Calculated properties

With r2SCAN+rVV10, we obtain for the etch step (*Si)2SiF2 + Br2(g) → (*Si)SiBrF2 + *SiBr (Br2 breaking the Si-Si back bond; once the site has reacted with 1 F2) on Si(100)-(2×1), with one F on each dimer atom (1.18 nm² cell) a change in the cell's outward dipole (at the transition state, from the surface before the step) of -0.18 e Å and a change in the cell's outward dipole (with the products adsorbed, from the surface before the step) of -0.01 e Å.
Calculations on [Sn(NO₃)₂(H₂O)₂](aq) (roughly pentagonal pyramidal, singlet, ligand bound by 4 O; ligand, in any protonation state: nitrate) with ωB97M-V/SMD//B3LYP-D4 with no outer waters yield a lowest Wiberg bond order from Sn to the ligand's O of 0.12, a highest Wiberg bond order from Sn to the ligand's O of 0.35 and a Wiberg bond order from Sn to water of 0.22.
Calculations on CF₂CCHCCF* on Al/Cu-terminated θ-CuAl₂(101) with RPBE//rev-vdW-DF2 (remark: the same calculation in rev-vdW-DF2 missed its lab check on binding energies) yield a harmonic free energy of adsorption at 10 Pa (200 °C) of -0.95 eV, a harmonic free energy of adsorption at 10 Pa (300 °C) of -0.63 eV and a harmonic free energy of adsorption at 10 Pa (400 °C) of -0.30 eV.
Calculations on the Be-Be pair (Be_C–Be_C) in diamond (C) (energetically preferred configuration in each charge state) with HSE yield a relaxation volume (charge 0) of 5.9 Å³, a slope of the formation energy with tensile biaxial strain in the (001) plane (charge 0) of -303 meV/%, a slope of the formation energy with tensile strain under uniaxial stress along [110] (charge 0, minimum over orientations) of -230 meV/% and a slope of the formation energy with tensile strain under uniaxial stress along [110] (charge 0, maximum over orientations) of -70 meV/%.
Calculations on a C atom (bonded to 3 H and C; one of 2 alike) of intact adsorbed SiH3(NEt2) on (2×2) phase of fcc-site O on Ir(111) at 1/4 ML coverage (adsorbed at an areal density of 0.98/nm²) with r2SCAN ΔSCF on r2SCAN+rVV10 geometries (remark: not checked against measurements; at best metastable, as a reacted form is lower) yield a core-level C 1s binding-energy shift (relative to C bonded to 3 H and C in gaseous SiH3(NEt2), after adding the adsorbate-free surface's work function) of -0.65 eV, an initial-state part of the C 1s shift (relative to C bonded to 3 H and C in gaseous SiH3(NEt2), after adding the adsorbate-free surface's work function) of 1.18 eV and a final-state (screening) part of the C 1s shift (relative to C bonded to 3 H and C in gaseous SiH3(NEt2), after adding the adsorbate-free surface's work function) of -1.83 eV.
Calculations on the etch step (*O)SiF3 + HCl(g) + NH3(g) → *OH + NH3(g) + SiClF3(g) (HCl breaking the last Si-O back bond, with NH3 as the proton's relay; once the site has reacted with 2 HF) on hydroxylated α-cristobalite SiO₂(101) (4.9 OH/nm², single silanols) (A_cell = 1.63 nm²) with HSE06-D3(BJ)//r2SCAN+rVV10 with a CCSD(T) cluster correction (remark: r2SCAN+rVV10 missed its lab check on barriers; a higher saddle may lie on the way; the saddle covers only a later part of the step) yield a transition-state energy (relative to the separated reactants) of -0.12 eV.
Calculations on an In atom (bonded to 6 O; 3.64 Å from the defect) at interstitial H (charge -1; as H on metal; nearest metals In at 1.8 Å, Ga at 2.9 Å, Ga at 3.0 Å, Ga at 3.2 Å and Ga at 3.3 Å) in amorphous indium-gallium oxide (1:1 In:Ga) with HSE06 on r2SCAN geometries (remark: such values missed their lab check, which had only other elements; a learned potential made the glass; usually not the lowest form at this charge) yield a quadrupole coupling C_Q of ¹¹⁵In of 191 MHz.
With HSE, we obtain for the La-Al pair (La_Hf–Al_Hf) in HfO₂ (#29) (energetically preferred configuration in each charge state) (remark: not checked against measurements) a lowest principal value of the elastic dipole (positive if it expands the crystal) (charge -2, Fermi level at the valence band top) of 4.0 eV, a middle principal value of the elastic dipole (positive if it expands the crystal) (charge -2, Fermi level at the valence band top) of 14.8 eV and a highest principal value of the elastic dipole (positive if it expands the crystal) (charge -2, Fermi level at the valence band top) of 24.3 eV.
With HSE, we obtain for an added P atom (bonded to 3 Si at 2.22 to 2.28 Å; 3.9 Å into the Si from the interface) at P on Si's site with added H (charge 0; 3.2 Å into the Si from the interface) in a stack of SiO₂/Si(001) stack (remark: one small model of the interface) an intrinsic-atomic-orbital (IAO) charge of P (ground state) of -0.27 e.
Calculations on the ligand transfer F* + Ga(CH3)3 → CH3* + GaF(CH3)2, which hands CH3 to a top Hf atom (originally bonded to 6 F) on amorphous HfF₄ model (1.39 nm² slab cell) with ωB97M-V//r2SCAN+rVV10 (remark: not checked against measurements; one site of one small amorphous model) yield an energy of the most strongly bound state found (relative to the separated reactants) of -1.11 eV and a reaction energy (from the most strongly bound state found to the separated products) of 2.09 eV.
With BEEF-vdW on rev-vdW-DF2 geometries, we obtain for an ordered monolayer of the thiol C7H8S (R-SH → RS* + H*, R = benzyl, H* on a surface anion) on bare anatase TiO2(101) (2.58 molecules per nm², 1 per cell) (remark: this kind of calculation missed its lab check; such changes were mostly too negative; protons moved, so the layer isn't quite the equation's product) a change in work function on coating (the step in the vacuum level, with no band bending) of -1.14 eV.
Calculations on the reaction AsH3(g) → AsH2* + H* (dissociative adsorption; AsH2 goes to the Al atom and H to the N atom) at two bonded surface atoms (bare Al and bare N) on bare AlN (101̄0) surface (A_cell = 1.23 nm²) with r2SCAN+rVV10 (remark: this method missed its lab check on barriers) yield an activation barrier (from the adsorbed state) of 0.82 eV, a transition-state energy (relative to the separated reactants) of -0.16 eV and a reverse barrier of 2.09 eV.
With a mean-field microkinetic model on optB88-vdW//rev-vdW-DF2 (worse than guessing on published processes), we obtain for thermal ALD of NiAl on Al/Ni-terminated NiAl(110) from Ni(dmap)2, then Al(C2H5)3 (doses: 10 Pa for 2 s then 100 Pa for 10 s, with 5 s purges, dmap: 1-dimethylamino-2-propoxide) (remark: this model missed its lab check; growth from the precursor alone may be false; the model has no sink for the precursor's carbon, so any that stays limits growth; no growth of NiAl, with solid Al2O3 favoured; that may be false, as this functional puts deposition too far uphill; not yet steady) a net Al growth per cycle (400 °C) of 0.078 atoms/nm² and a net Ni growth per cycle (400 °C) of 0.00 atoms/nm².
Calculations on Mg on Si's site next to a vacancy of Si in 4H-SiC (P63mc) (on the quasi-cubic site of Si and the quasi-cubic site of Si, net spin 1 μB at charge -1 and 2 μB at charge -2, in a metastable form at charge -2) with HISS + one-dimensional multiphonon theory with HSE06 coupling (remark: the same atoms are lower as another defect; may be a broken-symmetry spin state; the spin is unsure; the pair isn't bound at some charges; from an extrapolated curve; other routes probably dominate; such values missed their lab check badly, and real capture can be far faster) yield a direct multiphonon capture cross-section at 300 K (hole capture at charge -2) of 5.9e-19 cm².
With r2SCAN with HSE06 band edges, we obtain for Au at the Al position in YAl₃N₄ (#8) (chemically ordered alloy, 2a site, 4 N neighbors, mean bond length 1.96 Å) (remark: spin-orbit coupling matters here, and is left out; less sure for a partly filled d or f shell; the host's gap may be too narrow) a transition level above valence band (0/-1) of 0.95 eV, a transition level below conduction band (0/-1) of 2.76 eV, a transition level above valence band (-1/-2) of 1.69 eV and a transition level below conduction band (-1/-2) of 2.02 eV.
With HSE06 on r2SCAN geometries, we obtain for InAs (F-43m) with Sb on 3.12% of the As sites (5.6×10²⁰ cm⁻³) (periodic array of neutral dopants, at the undoped r2SCAN+rVV10 lattice, no spin-orbit coupling) (remark: not checked against measurements) a dopant scattering potential for electrons (rms matrix element times cell volume, between states 0.90 Å⁻¹ apart and 1.27 eV from the band edge) of 62 eV Å³.